Computed values

Crystal; Case; Method; Phonon thermal conductivity (κph) [W m-1 K-1]; Monoisotopic lattice thermal conductivity [W m-1 K-1]; Lattice thermal conductivity at a grain size of 100 nm [W m-1 K-1]; Lattice thermal diffusivity (D_lat) [mm²/s]; Constant-volume volumetric heat capacity ρc_v [MJ/(m³ K)]; Heat-capacity-weighted anharmonic linewidth (% of frequency)
cristobalite-type BAsO4; at T = 600 K; DFT (r2SCAN); 16; 16; 11; 5.4; 3.04; 1.7